First-principles data

With SCAN, we obtain for VSb2 in I4/mcm a calculated band gap of 0.00 eV.

Calculations on In2ScAlAs4 in R3m, #160 with DFT-PBEsol yield a volume of 26.7 Å³/atom.

Calculations on Ti4Mo in C2/m, #12 with DFT-r2SCAN yield a volume of 16.7 Å³/atom.

With AM05, we obtain for MnCo2Pd in P4mm, #99 (under 3 GPa) a volume of 12.0 Å³/atom.